Computed values

Task: estimate the r²SCAN+rVV10 result for La3ZrSb5 (No. 193).
Answer: ⟨q_Bader⟩(La) 1.50 e, ⟨q_Bader⟩(Zr) 1.35 e and ⟨q_Bader⟩(Sb) -1.17 e

Task: estimate the r²SCAN+rVV10 result for TlAgMgCl4 (No. 11).
Answer: ⟨q_Bader⟩(Tl) 0.78 e, ⟨q_Bader⟩(Ag) 0.59 e, ⟨q_Bader⟩(Mg) 1.72 e and ⟨q_Bader⟩(Cl) -0.77 e

Task: estimate the r²SCAN+rVV10 result for Cs2HfBrCl5 (I4mm).
Answer: ⟨q_Bader⟩(Cs) 0.88 e, ⟨q_Bader⟩(Hf) 2.47 e, ⟨q_Bader⟩(Br) -0.67 e and ⟨q_Bader⟩(Cl) -0.71 e

Task: estimate the r²SCAN result for La2YC6 (C2/m).
Answer: ⟨q_Bader⟩(La) 1.83 e, ⟨q_Bader⟩(Y) 1.99 e and ⟨q_Bader⟩(C) -0.94 e

Q: What does r²SCAN give for Zr3Zn11 (No. 71)?
A: The ⟨q_Bader⟩(Zr) is 1.49 e and the ⟨q_Bader⟩(Zn) is -0.41 e.

Q: What does r²SCAN give for Ca8Rh2Au3 (No. 65)?
A: The ⟨q_Bader⟩(Ca) is 1.27 e, the ⟨q_Bader⟩(Rh) is -2.50 e and the ⟨q_Bader⟩(Au) is -1.72 e.

Task: estimate the r²SCAN result for LaTa2O5N (P21).
Answer: ⟨q_Bader⟩(La) 2.21 e, ⟨q_Bader⟩(Ta) 2.92 e, ⟨q_Bader⟩(O) -1.30 e and ⟨q_Bader⟩(N) -1.54 e

Task: estimate the r²SCAN result for Ag3GeO4 (No. 218).
Answer: ⟨q_Bader⟩(Ag) 0.75 e, ⟨q_Bader⟩(Ge) 2.39 e and ⟨q_Bader⟩(O) -1.16 e

Q: What does r²SCAN+U give for Mg2CoO4 (No. 227)?
A: The ⟨q_Bader⟩(Mg) is 1.75 e, the ⟨q_Bader⟩(Co) is 1.82 e and the ⟨q_Bader⟩(O) is -1.33 e.

Task: estimate the r²SCAN+rVV10 result for Cs2K2OBr2 (No. 139).
Answer: ⟨q_Bader⟩(Cs) 0.78 e, ⟨q_Bader⟩(K) 0.80 e, ⟨q_Bader⟩(O) -1.49 e and ⟨q_Bader⟩(Br) -0.84 e

Q: What does r²SCAN+U give for Ni3OF5 (No. 38)?
A: The ⟨q_Bader⟩(Ni) is 1.52 e, the ⟨q_Bader⟩(O) is -0.78 e and the ⟨q_Bader⟩(F) is -0.75 e.

Task: estimate the r²SCAN result for LiYbNb2O6F (I-4m2).
Answer: ⟨q_Bader⟩(Li) 0.92 e, ⟨q_Bader⟩(Yb) 1.89 e, ⟨q_Bader⟩(Nb) 2.77 e, ⟨q_Bader⟩(O) -1.25 e and ⟨q_Bader⟩(F) -0.85 e

Task: estimate the r²SCAN+rVV10 result for K3Pb2CeSe6 (C2/m).
Answer: ⟨q_Bader⟩(K) 0.80 e, ⟨q_Bader⟩(Pb) 0.98 e, ⟨q_Bader⟩(Ce) 1.86 e and ⟨q_Bader⟩(Se) -1.04 e

Q: What does r²SCAN give for Sc2Pd2Si3 (No. 63)?
A: The ⟨q_Bader⟩(Sc) is 1.58 e, the ⟨q_Bader⟩(Pd) is -0.92 e and the ⟨q_Bader⟩(Si) is -0.44 e.

Task: estimate the r²SCAN result for NbVAl2 (No. 123).
Answer: ⟨q_Bader⟩(Nb) -0.23 e, ⟨q_Bader⟩(V) 0.44 e and ⟨q_Bader⟩(Al) -0.10 e

Q: What does r²SCAN give for ZnAl2O4 spinel?
A: The ⟨q_Bader⟩(Zn) is 1.33 e, the ⟨q_Bader⟩(Al) is 2.59 e and the ⟨q_Bader⟩(O) is -1.63 e.

Task: estimate the r²SCAN result for AcRuO4Cl (No. 12).
Answer: ⟨q_Bader⟩(Ac) 2.39 e, ⟨q_Bader⟩(Ru) 2.17 e, ⟨q_Bader⟩(Cl) -0.76 e and ⟨q_Bader⟩(O) -0.95 e

Q: What does r²SCAN give for NiRh4Al5 (No. 123)?
A: The ⟨q_Bader⟩(Ni) is -1.69 e, the ⟨q_Bader⟩(Rh) is -2.12 e and the ⟨q_Bader⟩(Al) is 2.04 e.

Q: What does r²SCAN give for Mg2PdGa (No. 11)?
A: The ⟨q_Bader⟩(Mg) is 1.53 e, the ⟨q_Bader⟩(Pd) is -2.10 e and the ⟨q_Bader⟩(Ga) is -0.96 e.

Task: estimate the r²SCAN result for K2RuW3O12 (No. 166).
Answer: ⟨q_Bader⟩(K) 0.93 e, ⟨q_Bader⟩(Ru) 2.04 e, ⟨q_Bader⟩(W) 3.17 e and ⟨q_Bader⟩(O) -1.12 e

Task: estimate the r²SCAN result for Ba2Al4Ge3Si (No. 115).
Answer: ⟨q_Bader⟩(Ba) 1.22 e, ⟨q_Bader⟩(Al) 1.21 e, ⟨q_Bader⟩(Ge) -1.86 e and ⟨q_Bader⟩(Si) -1.72 e

Q: What does r²SCAN+rVV10 give for K2GeSe4 (P21/c)?
A: The ⟨q_Bader⟩(K) is 0.82 e, the ⟨q_Bader⟩(Ge) is 1.00 e and the ⟨q_Bader⟩(Se) is -0.66 e.

Q: What does r²SCAN give for SrBPO5 (No. 152)?
A: The ⟨q_Bader⟩(Sr) is 1.72 e, the ⟨q_Bader⟩(B) is 2.45 e, the ⟨q_Bader⟩(P) is 3.88 e and the ⟨q_Bader⟩(O) is -1.61 e.

Task: estimate the r²SCAN+U result for PdCrF6 (No. 2).
Answer: ⟨q_Bader⟩(Pd) 1.66 e, ⟨q_Bader⟩(Cr) 2.11 e and ⟨q_Bader⟩(F) -0.63 e